Computed values

polar orthorhombic (Pca21) HfO2 with Si on 6.25% of the cation sites, clamped to the polar phase's (111) plane at -2% biaxial strain, in its own lowest orientation, one quasi-random Hf30Si2O64 cell / r²SCAN (remark: not checked against measurements) / computed electronic band gap (counting any defect levels) 5.0 eV
gas-phase reaction W(NtBu)2Et2 → W(NtBu)2Et + Et / ωB97M-V//PBE0-D3(BJ) / bond dissociation enthalpy (BDE) at 298 K 312.8 kJ mol⁻¹ / Gibbs free energy of reaction at 298 K and 1 bar 253 kJ mol⁻¹ / Gibbs free energy of reaction at 500 K and 1 bar 211 kJ mol⁻¹ / Gibbs free energy of reaction at 700 K and 1 bar 169 kJ mol⁻¹
amorphous SiO2 with 4.1 OH per nm², MoCl5 adsorbed on a full inhibitor layer of trimethoxy(propyl)silane (bound by Si(nPr)(OMe)3 + H* → SiC5H13O2* + CH4O; 2.8 per nm²), less one molecule per cell,, 1.45 nm² cell / transition-state theory on rev-vdW-DF2//r²SCAN+rVV10 (remark: not checked against measurements; one patch of a glass that a learned potential made; the slab has a lower form; with estimated vibrations) / Arrhenius desorption activation energy of the intact molecule at 400 °C 0.94 eV / log10(k_des/s⁻¹) for molecular desorption at 250 °C 8.9 / log10(k_des/s⁻¹) for molecular desorption at 400 °C 10.9 / log10(k_des/s⁻¹) for molecular desorption at 550 °C 12.2
C substituting for one Co atom at a depth of 3.0 Å in Co/Si-terminated CoSi(100), C shifts off the site during geometry optimization / BEEF-vdW on rescaled rev-vdW-DF2 geometries (remark: the same calculation in rev-vdW-DF2 missed its lab check on pure metals; the clean slab may be magnetic; metastable, as the impurity lies lower away from the site) / substitution energy E_sub with μ_C = E(CH4) − 2 E(H2) in the gas phase and μ_Co from FM bulk Co 4.74 eV
amorphous 2:1:1 indium-gallium-zinc oxide, O atom (bonded to 1 In and 2 Ga; 2.84 Å from the defect) at an O vacancy holding one H (charge +1; as H on metal; the missing O was bonded to 3 In and 1 Zn; nearest metals In at 1.9 Å, In at 2.2 Å, In at 2.3 Å, Ga at 3.5 Å and Zn at 3.5 Å) / HSE06 on r²SCAN geometries (remark: such values missed their lab check; a learned potential made the glass; includes a lasting rearrangement of the glass) / ¹⁷O NMR quadrupolar coupling parameter C_Q 5.22 MHz
N diffusion toward the bulk at the Ir(111) surface, N coverage 10.3 nm⁻² (6 per cell), least strongly bound atom, lowest-energy subsurface site at depth ≤ 2.15 Å → lowest-energy site at depth 2.15–4.3 Å, others stay on the surface / RPBE + harmonic transition-state theory on rescaled rev-vdW-DF2 geometries and vibrations (remark: not checked against measurements) / log₁₀ k (T = 200 °C, k in s⁻¹) -7.7 / log₁₀ k (T = 300 °C, k in s⁻¹) -4.0 / log₁₀ k (T = 400 °C, k in s⁻¹) -1.5
Al0.75Sc0.25N with 4.17% cation-site Y doping in the layered-hexagonal (h-BN-type) phase, layers held planar, no applied stress, one SQS realization with cell contents Al34Sc12Y2N48 / r²SCAN (remark: the same calculation in HSE06 missed its lab check) / computed electronic band gap (counting any defect levels) 2.1 eV
surface reaction MoOCl4_ads + Si_ads → MoOCl3_ads + SiCl_ads on Si-terminated Mo5Si3(110) / harmonic transition-state theory on optB88-vdW//rev-vdW-DF2 (remark: the same calculation in rev-vdW-DF2 missed its lab check on barriers) / base-10 logarithm of the per-site forward rate constant in s⁻¹ at 200 °C and unit coverages 4.3 / base-10 logarithm of the per-site forward rate constant in s⁻¹ at 300 °C and unit coverages 5.9 / base-10 logarithm of the per-site forward rate constant in s⁻¹ at 400 °C and unit coverages 7.0
(010)-oriented monoclinic HfO2 between two (001)-oriented TiN electrodes with O added at an areal density of 7.5 nm⁻², O atom (bonded to 1 Ti at 1.95 Å and 2 Hf at 2.13 to 2.17 Å; 1.6 Å from the defect's centre; 1.9 Å into the monoclinic HfO2(010) from the electrode's outer plane) at an O vacancy (2.1 Å into the monoclinic HfO2(010) from the electrode's outer plane) in a stack / PBEsol ΔSCF on r²SCAN geometries (remark: atoms' shifts narrowly missed their lab check; one small model of the interface; includes a wider rearrangement of the stack; the shift's zero is unsure by a few tenths of an eV) / O 1s core-level shift relative to the mean binding energy 3 to 5.5 Å from the metal in defect-free monoclinic HfO2(010) -0.13 eV / initial-state term of ΔEB(O 1s) relative to the mean EB at 3–5.5 Å from the metal in defect-free monoclinic HfO2(010) 0.35 eV / final-state part of the O 1s CLS vs. the mean line in pristine m-HfO2(010) at 3–5.5 Å from the metal -0.48 eV
O interstitial in amorphous In-Ga-O (In:Ga = 1:1), at a site where it rests at charge 0 as a peroxide ion, with O bonded to Ga at 1.89 Å, In at 2.21 Å, and O bonded to In at 2.15 Å, Ga at 2.27 Å, In at 2.37 Å, Fermi level at the conduction band minimum, against ½O2 / HSE (remark: a learned potential made the glass; not checked against measurements, and a related check on crystals missed; one site in one model) / E^f (q = 0) 1.40 eV / E^f (q = -2) -0.48 eV
4H-SiC (P63mc), Cl on C's site next to interstitial F, in its lowest form at each charge / HSE (remark: not checked against measurements) / ε(+1/0) − E_VBM at ΔV/V = -1.5% (hydrostatic) 2.476 eV / ε(+1/0) − E_VBM at ΔV/V = +1.5% (hydrostatic) 2.443 eV / (+1/0) charge transition level above the VBM at -2% biaxial strain in the (001) plane 2.453 eV / (+1/0) charge transition level above the VBM at +2% biaxial strain in the (001) plane 2.270 eV / (+1/0) charge transition level above the VBM at -1% strain under uniaxial stress along [100], most favorable defect orientation 2.393 eV / (+1/0) charge transition level above the VBM at +1% strain under uniaxial stress along [100], most favorable defect orientation 2.394 eV
an isolated pair of neutral B and Ca atoms, lowest electronic state found, relative to the separate atoms / scalar-relativistic CCSD(T) (remark: not checked against measurements) / interaction potential at an internuclear distance of 0.8 Å 70.08 eV / interaction potential at an internuclear distance of 0.9 Å 43.26 eV / interaction potential at an internuclear distance of 1 Å 27.36 eV / interaction potential at an internuclear distance of 1.1 Å 18.02 eV / interaction potential at an internuclear distance of 1.2 Å 12.46 eV / interaction potential at an internuclear distance of 1.3 Å 9.020 eV